Q: What does r2SCAN-D4//PBE0-D3(BJ) give for the gas-phase reaction LaCp2(OiPr) → LaCp2 + OiPr (remark: not checked against measurements)?
A: The bond dissociation enthalpy at 298 K is 452.6 kJ/mol.